[perturbation theory (r2SCAN)] Bi1 Br6 Cs2 Na1 (space group I4/m, No. 87), temperature: 300, bands: hse06, carriers: holes, doping: 19: AMSET input high-frequency relative permittivity = 3.4